DFT results

At the HSE06 on r²SCAN geometries level, an O atom (bonded to 3 In and 1 Zn; 3.05 Å from the defect) at an O vacancy with one H 2.7 Å away (charge -1; as H on metal; the missing O was bonded to 3 In; the metals nearest to the vacant site are Ga at 1.6 Å, In at 2.1 Å, In at 2.1 Å, In at 2.2 Å and In at 3.9 Å) in amorphous In-Ga-Zn oxide (In:Ga:Zn = 10:1:1) (remark: such values missed their lab check; a learned potential made the glass; it may ionize in a larger cell; metals trap two of the electrons, and in HSE06 such forms are almost never as stable as charge +1) shows a ¹⁷O quadrupole coupling C_Q (eQV_zz/h) of 2.34 MHz.
According to LAK on r²SCAN geometries, an O atom (bonded to 3 In; 3.13 Å from the defect) at interstitial H (charge +1; as a hydroxyl; nearest metals Zn at 2.4 Å, In at 2.7 Å, In at 2.8 Å, Zn at 2.9 Å and Ga at 3.2 Å) in amorphous In-Ga-Zn oxide (In:Ga:Zn = 1:4:1) (remark: such values missed their lab check; a learned potential made the glass; the sign means little, as η is near 1) has a ¹⁷O quadrupole coupling C_Q (eQV_zz/h) of -3.13 MHz.